DFT results

[DFT (r2SCAN)] InFe8Hf3 (R3m, no. 160): mean Bader charge (Hf) = 1.35 e, mean Bader charge (Fe) = -0.51 e, mean Bader charge (In) = -0.01 e
[DFT (r2SCAN)] Zr3BN (Cmcm): mean Bader charge (Zr) = 1.34 e, mean Bader charge (B) = -2.06 e, mean Bader charge (N) = -1.94 e
[r2SCAN+rVV10] C22H16Ag4N14O12 (P-1): mean Bader charge (Ag) = 0.61 e, mean Bader charge (C) = 1.17 e, mean Bader charge (O) = -1.24 e, mean Bader charge (N) = -1.32 e, mean Bader charge (H) = 0.32 e
[r2SCAN+rVV10] MgH10As4O16 (P-1, no. 2): mean Bader charge (Mg) = 1.78 e, mean Bader charge (H) = 0.66 e, mean Bader charge (As) = 2.86 e, mean Bader charge (O) = -1.24 e
[DFT (r2SCAN)] Zn2RhY (Cmcm, no. 63): mean Bader charge (Y) = 1.67 e, mean Bader charge (Rh) = -1.28 e, mean Bader charge (Zn) = -0.20 e
[DFT (r2SCAN)] CuGePSe (R3m, no. 160): mean Bader charge (Cu) = 0.39 e, mean Bader charge (Ge) = 0.76 e, mean Bader charge (P) = -0.53 e, mean Bader charge (Se) = -0.62 e
[DFT (r2SCAN)] Sn3Mg5Cs2 (I4/mmm, no. 139): mean Bader charge (Cs) = 0.66 e, mean Bader charge (Mg) = 1.42 e, mean Bader charge (Sn) = -2.81 e
[DFT (r2SCAN)] Y5Cu2 (C2/c): mean Bader charge (Y) = 1.06 e, mean Bader charge (Cu) = -2.65 e
[DFT (r2SCAN)] CuPtFe2 (Pmmn, no. 59): mean Bader charge (Fe) = 0.53 e, mean Bader charge (Pt) = -1.06 e, mean Bader charge (Cu) = 0.00 e
[r2SCAN+rVV10] CoCa2 (Pnma, no. 62): mean Bader charge (Ca) = 0.91 e, mean Bader charge (Co) = -1.82 e
[DFT (r2SCAN)] Pt3Gd5 (P63/mcm, no. 193): mean Bader charge (Gd) = 1.32 e, mean Bader charge (Pt) = -2.20 e
[DFT (r2SCAN)] Ti4HfN6 (Cmcm, no. 63): mean Bader charge (Hf) = 2.39 e, mean Bader charge (Ti) = 1.97 e, mean Bader charge (N) = -1.71 e
[DFT (r2SCAN)] UMn4P2 (P42/mnm): mean Bader charge (U) = 1.41 e, mean Bader charge (Mn) = 0.38 e, mean Bader charge (P) = -1.45 e
[DFT (r2SCAN)] AgNi3Y2Ge4 (P-4m2, no. 115): mean Bader charge (Y) = 1.74 e, mean Bader charge (Ni) = -0.50 e, mean Bader charge (Ag) = -0.43 e, mean Bader charge (Ge) = -0.39 e
[DFT (r2SCAN)] RhBa2SbO6 (Fm-3m, no. 225): mean Bader charge (Ba) = 1.59 e, mean Bader charge (Rh) = 1.43 e, mean Bader charge (Sb) = 3.07 e, mean Bader charge (O) = -1.28 e
[r2SCAN+rVV10] C22H24O2 (P-1, no. 2): mean Bader charge (C) = 0.07 e, mean Bader charge (H) = 0.03 e, mean Bader charge (O) = -1.17 e
[r2SCAN+rVV10] PCl3 (Pnma, no. 62): mean Bader charge (P) = 1.62 e, mean Bader charge (Cl) = -0.54 e
[DFT (r2SCAN)] Sr4Ru2O9 (P321): mean Bader charge (Sr) = 1.63 e, mean Bader charge (Ru) = 2.01 e, mean Bader charge (O) = -1.17 e
[r2SCAN+rVV10] BaAu2Bi2 (P21/m): mean Bader charge (Ba) = 1.34 e, mean Bader charge (Au) = -0.75 e, mean Bader charge (Bi) = 0.08 e
[DFT (r2SCAN)] CdMg3Rb2F12 (R-3m, no. 166): mean Bader charge (Rb) = 0.94 e, mean Bader charge (Mg) = 1.79 e, mean Bader charge (Cd) = 1.73 e, mean Bader charge (F) = -0.75 e
[DFT (r2SCAN)] AgCuSrAs2 (P4/nmm, no. 129): mean Bader charge (Sr) = 1.44 e, mean Bader charge (Cu) = 0.12 e, mean Bader charge (Ag) = -0.19 e, mean Bader charge (As) = -0.68 e
[DFT (r2SCAN)] Pt3NbY2Ge4 (P-4m2, no. 115): mean Bader charge (Y) = 1.81 e, mean Bader charge (Nb) = 1.00 e, mean Bader charge (Pt) = -1.43 e, mean Bader charge (Ge) = -0.08 e
[DFT (r2SCAN)] ThCd2 (P6/mmm): mean Bader charge (Th) = 1.17 e, mean Bader charge (Cd) = -0.59 e
[DFT (r2SCAN)] YbPd2Si2 (I4/mmm): mean Bader charge (Yb) = 1.53 e, mean Bader charge (Pd) = -0.81 e, mean Bader charge (Si) = 0.05 e